Computed values

H-decorated O vacancy near the interface of amorphous HfO2 on amorphous InGaZnO4, 2.0 Å deep in a-InGaZnO4, measured from interface 2 / HISS (remark: one site in one model; a nearby site is lower; a lower state of another sort isn't counted; a lower structure may be missing; the passivant doesn't stay bonded at the defect; its depth differs with its charge; not checked against measurements) / binding energy with respect to atomic H (positive = exothermic binding), q = +2 → +2 1.80 eV / binding energy E_b referenced to an isolated H atom, positive for a bound state, for the Fermi level at the conduction band minimum of amorphous InGaZnO4 2.52 eV
beta-Si3N4 in P63/m, Hf on Si's site next to Mg on Si's site, net spin 1 μB at charge +1 and 0 μB at charge 0, in a metastable form at charge 0 / DD-r2SCAN (remark: from an extrapolated curve; such values missed their lab check) / reorganisation energy λ for q = +1, starting at the q = 0 equilibrium geometry 0.80 eV / Huang-Rhys parameter for charge state +1, from the relaxed geometry of charge state 0 12
non-crystalline In–Ga–Zn oxide with [In]:[Ga]:[Zn] = 4:1:1, O atom (neighbours In at 2.13 Å (which has 6 O), In at 2.14 Å (6 O), In at 2.21 Å (6 O)), undefected host, quenched structure no. 1, broadening width 1 eV, energies corrected to reproduce the experimental peak in ZnO / LAK with a full core hole on r2SCAN geometries (remark: not checked against measurements; a learned potential made the glass) / maximum cross-section σ_max of the 1st of 2 O K-edge absorption peaks 1.05 Mb / O K-edge absorption cross section at the 2nd of 2 peaks 0.80 Mb
N(ads) on the (Al,Sc)-terminated (111) face of Al3Sc, least strongly bound atom of the N adlayer (4.6 nm⁻², 4 per cell), lowest-energy site, other adatoms remaining on the surface / rev-vdW-DF2 / distance between N and the closest Sc atom 2.38 Å